DFT results

compound  case  method  Ga-Sb Wiberg bond order (bond to the leaving group)  intrinsic atomic orbital charge on the central Ga [e]  intrinsic atomic orbital charge on the leaving Sb [e]  Ga-O Wiberg bond order (forming bond)
first transition state for Ga–Sb bond cleavage in GaCl₂(H₂O)-SbH₂ (GaSb cluster model) by H₃PO₄ in water  3 further explicit waters, etchant at 1 mol/L, a path on which the metal first binds the new group; at this point: Ga-O forms, Ga-O breaks and 2 H transfers  ωB97M-V/SMD//B3LYP-D4  1  0.61  0.22  0.16